| crystal | space group | system | theory | remark | result |
|---|---|---|---|---|---|
| KBeB2N3 | Cmcm, #63 | temperature: 300, bands: hse06, carriers: holes, doping: 19 | strained cells' stresses (r2SCAN) | - | longitudinal modulus, as AMSET was given it 162 GPa |
| LiSnP | P63mc | - | r2SCAN+rVV10 | - | static permittivity 20.2 |
| AlB2-type BaGa2 | P6/mmm | - | r2SCAN | - | phonon-limited resistivity at 300 K along the best direction 64.76 μΩ cm |
| ThIrAs | P63/mmc, #194 | - | PBE | - | density 12.96 g/cm³; energy above competing phases -43 meV/atom; cohesive energy 6.59 eV/atom; states at Fermi level 0.37 per eV per atom |
| PtCdSn | R-3m, #166 | - | r2SCAN | - | energy of formation -0.45 eV/atom |
| ThPb3 | Pm-3m, #221 | - | PBEsol | - | logarithmic mean energy of the phonons that couple, with spin-orbit coupling 6.9 meV; London penetration depth without defects, with spin-orbit coupling 58 nm; coherence length without defects, with spin-orbit coupling 122 nm; spread of the superconducting gap over the Fermi surface, with spin-orbit coupling 24 %; product of λ and the phonons' mean square energy, with spin-orbit coupling 51 meV² |
| K2Na(BF4)3 | P-3c1, #165 | - | r2SCAN+rVV10 | - | energy of formation -3.22 eV/atom |
| Mg2Zr | P4/nmm, #129 | - | r2SCAN | the magnetic order is undecided | largest atomic moment 0.09 μB; magnetisation 0.02 T; size of the spin polarisation at Fermi level 7 %; lead of parallel spins over the best other order 1.5 meV per magnetic atom |
| SrRhCuGe2 | I-4m2, #119 | - | PBEsol | - | net moment 0.00 μB/atom |
| MgIr7 | Fm-3m, #225 | - | r2SCAN | - | net moment 0.00 μB/atom |
| SbICl2 | Immm, #71 | - | optB88-vdW | - | volume 33.6 Å³/atom |
| Ta3B2 | P4/mbm, #127 | - | PBEsol, quasi-harmonic to first order | - | mean linear thermal expansion at 300 K by PBEsol 5.0 10⁻⁶/K; mean linear thermal expansion from 300 to 1000 K by PBEsol 5.8 10⁻⁶/K; mean Grüneisen parameter at 300 K by PBEsol 1.50 |